First-principles data

MnNi2Si (space group Fm-3m)
functional: r2SCAN meta-GGA
net magnetic moment: 1.1 μB/atom

SnCoK2O4 (space group I-4)
functional: r²SCAN+U
net magnetic moment: 0.4 μB/atom

ordered Ba0.5Ca0.5ClF (space group P4mm)
functional: r²SCAN+rVV10
net magnetic moment: 0.0 μB/atom

CrZnKO3 (space group R3m)
functional: r2SCAN meta-GGA
remark: the magnetic order is undecided
net magnetic moment: 0.5 μB/atom

MgEu2LiH6 (space group P4/mmm)
functional: r2SCAN meta-GGA
net magnetic moment: 1.5 μB/atom

YCa2F7 (space group Immm)
functional: r2SCAN meta-GGA
net magnetic moment: 0.0 μB/atom

RuK2SbO6 (space group R-3)
functional: r2SCAN meta-GGA
net magnetic moment: 0.0 μB/atom

PtRhSr (space group Imma)
functional: r2SCAN meta-GGA
net magnetic moment: 0.0 μB/atom